First-principles data

Calculations on an F atom (in C4F4; bonded to C, and to Hf of the surface) of reacted hexafluorobutadiene (split into C4F4 (on Hf and O) and 2 × F (on Hf)) on bare m-HfO₂(001) surface (areal coverage of 0.95 per square nanometer) with r2SCAN+rVV10 (remark: the surface is metastable, as it has a lower form; other products may be lower) yield a bond length F-C of 1.55 Å, a bond length F-Hf (to the surface) of 2.31 Å and a height above the adsorbate-free surface's top heavy atom of 0.7 Å.
With PBEsol at r2SCAN's lattice, we obtain for the (Fᵢ + V_Si) complex in 4H-carborundum (4H structure, net charge -2, Cs-symmetric geometry) a bond length F-C (at the defect) of 1.422 Å.